First-principles data

crystal  symmetry  system  theory  remark  result
mu-Nb7Co6  -  +1.5% (0001) biaxial strain  PBE  -  near-Fermi-level density of states (DOS, window half-width ≈ 0.4 eV) 1.123 states/eV per atom; elastic strain energy 6.429 meV per atom; average of the two in-plane principal stresses (tension taken as positive) 5.215 GPa
Mg3CuZn2O6  Cm  -  PBEsol  -  near-Fermi-level density of states (DOS, window half-width ≈ 0.4 eV) 0.238 states/eV per atom; spin polarization near E_F -65.36 %; largest atomic spin magnetic moment 0.602 Bohr magnetons
CoIr2Ni5Si8  Pm  -  optB88-vdW  -  near-Fermi-level density of states (DOS, window half-width ≈ 0.4 eV) 0.302 states/eV per atom
Cr2WAlN4  P3m1  -  PBE  doubtful  near-Fermi-level density of states (DOS, window half-width ≈ 0.4 eV) 0.614 states/eV per atom
ZnTe  Cmcm  -  PBEsol  -  near-Fermi-level density of states (DOS, window half-width ≈ 0.4 eV) 0.288 states/eV per atom
LuLaRu6Si4  P6/mmm  -  PBE  doubtful  near-Fermi-level density of states (DOS, window half-width ≈ 0.4 eV) 0.843 states/eV per atom
Fe6Co5Ni  Cmmm  +1% (001) biaxial strain, out-of-plane dimension fixed  r2SCAN  -  near-Fermi-level density of states (DOS, window half-width ≈ 0.4 eV) 0.622 states/eV per atom; spin polarization near E_F -56.16 %; largest atomic spin magnetic moment 3.126 Bohr magnetons; elastic strain energy 2.762 meV per atom; average of the two in-plane principal stresses (tension taken as positive) 3.950 GPa
YScV2Si4S4  I4mm  +2.4% biaxial strain in the (001) plane, other dimensions held  PBEsol  -  near-Fermi-level density of states (DOS, window half-width ≈ 0.4 eV) 0.473 states/eV per atom; elastic strain energy 15.96 meV per atom; average of the two in-plane principal stresses (tension taken as positive) 6.623 GPa
HfW2TiO8  Cmm2  -1.5% biaxial strain in the (001) plane  r2SCAN  -  near-Fermi-level density of states (DOS, window half-width ≈ 0.4 eV) 0.454 states/eV per atom
Cu2NiSe3  P-6m2  at a pressure of 4.5 GPa  PBE  -  near-Fermi-level density of states (DOS, window half-width ≈ 0.4 eV) 0.633 states/eV per atom; spin polarization near E_F -12.07 %; largest atomic spin magnetic moment 0.351 Bohr magnetons
TiMo2TaSe8  Pmm2  on the lattice of TiMo2TaS8  r2SCAN+rVV10  -  near-Fermi-level density of states (DOS, window half-width ≈ 0.4 eV) 0.475 states/eV per atom
Bi5SbAs6  Cm  at the lattice parameters of Sn5SbAs6  LDA  -  near-Fermi-level density of states (DOS, window half-width ≈ 0.4 eV) 0.267 states/eV per atom
ordered Hf0.5Zr0.5Mo2N3  C2/m  at the lattice parameters of HfZrTi4N6  PBEsol  -  near-Fermi-level density of states (DOS, window half-width ≈ 0.4 eV) 0.508 states/eV per atom
SnMo3S8  Imm2  -  PBE+D3(BJ)  -  near-Fermi-level density of states (DOS, window half-width ≈ 0.4 eV) 0.220 states/eV per atom
ordered Hf0.375Ti0.625N  P2/m  +3% (001) biaxial strain  PBEsol  -  near-Fermi-level density of states (DOS, window half-width ≈ 0.4 eV) 0.400 states/eV per atom; elastic strain energy 27.73 meV per atom; average of the two in-plane principal stresses (tension taken as positive) 14.47 GPa
orthorhombic MnAl6  -  +2.25% (001) biaxial strain  PBE  -  near-Fermi-level density of states (DOS, window half-width ≈ 0.4 eV) 0.356 states/eV per atom; elastic strain energy 9.662 meV per atom; average of the two in-plane principal stresses (tension taken as positive) 4.281 GPa
Ta2NbAl9  Fmmm  -  PBEsol  -  near-Fermi-level density of states (DOS, window half-width ≈ 0.4 eV) 0.182 states/eV per atom
ordered Sn0.125Si0.875  P2_1/m  +1.6% uniaxial strain parallel to [001]  GFN1-xTB (tight binding)  -  near-Fermi-level density of states (DOS, window half-width ≈ 0.4 eV) 0.137 states/eV per atom; elastic strain energy 2.208 meV per atom; σ (uniaxial, tension positive) 1.798 GPa
TaNb2WO8  P-1  -3% uniaxial strain parallel to [010]  PBEsol  -  near-Fermi-level density of states (DOS, window half-width ≈ 0.4 eV) 0.407 states/eV per atom; elastic strain energy 10.29 meV per atom; σ (uniaxial, tension positive) -10.21 GPa
W3ReS6Se2  P3m1  -  PBE+D3(BJ)  -  near-Fermi-level density of states (DOS, window half-width ≈ 0.4 eV) 0.222 states/eV per atom
VSn3S7Se  P3m1  -  PBE  -  near-Fermi-level density of states (DOS, window half-width ≈ 0.4 eV) 0.227 states/eV per atom; spin polarization near E_F 77.34 %; largest atomic spin magnetic moment 1.516 Bohr magnetons
In3Cu5O4  Cm  -3% (010) biaxial strain  PBEsol  doubtful: the average over energy may be far from the value at the Fermi level itself, and can even change the other way  near-Fermi-level density of states (DOS, window half-width ≈ 0.4 eV) 0.194 states/eV per atom
TiTaNbRu3  Pmm2  -  PBEsol  -  near-Fermi-level density of states (DOS, window half-width ≈ 0.4 eV) 0.790 states/eV per atom
NbSSe  P3m1  -  GFN1-xTB (tight binding)  -  near-Fermi-level density of states (DOS, window half-width ≈ 0.4 eV) 1.036 states/eV per atom
In3Ag5O4  C2/m  at 6 GPa  LDA  -  near-Fermi-level density of states (DOS, window half-width ≈ 0.4 eV) 0.316 states/eV per atom
HfTa3Si4  Pmma  -  PBEsol  -  near-Fermi-level density of states (DOS, window half-width ≈ 0.4 eV) 0.400 states/eV per atom
Sn2Si4C3Ge3  P3m1  -  r2SCAN+rVV10  -  near-Fermi-level density of states (DOS, window half-width ≈ 0.4 eV) 0.162 states/eV per atom
ordered Hf0.5Zr0.5ReSi  Amm2  -2.25% [100] uniaxial strain, lateral dimensions fixed  PBEsol  -  near-Fermi-level density of states (DOS, window half-width ≈ 0.4 eV) 0.249 states/eV per atom
CrFePtPd  Pmm2  applied [001]–[010] shear of +1.12%  vdW-DF-cx  -  near-Fermi-level density of states (DOS, window half-width ≈ 0.4 eV) 0.940 states/eV per atom; largest atomic spin magnetic moment 2.874 Bohr magnetons
ordered W0.5Mo0.5Se0.25Te1.75  Pm  +2% (001) biaxial strain  PBE+D3(BJ)  -  near-Fermi-level density of states (DOS, window half-width ≈ 0.4 eV) 0.358 states/eV per atom; elastic strain energy 9.069 meV per atom; average of the two in-plane principal stresses (tension taken as positive) 3.090 GPa
HfRe2  P6_3/mmc  -0.75% (0001) biaxial strain  PBEsol  -  near-Fermi-level density of states (DOS, window half-width ≈ 0.4 eV) 0.841 states/eV per atom; elastic strain energy 2.569 meV per atom; average of the two in-plane principal stresses (tension taken as positive) -3.353 GPa
Hf3Al3C5  P63/mmc  +0.5% biaxial strain in the (0001) plane  PBE  -  near-Fermi-level density of states (DOS, window half-width ≈ 0.4 eV) 0.084 states/eV per atom; elastic strain energy 0.912 meV per atom; average of the two in-plane principal stresses (tension taken as positive) 2.464 GPa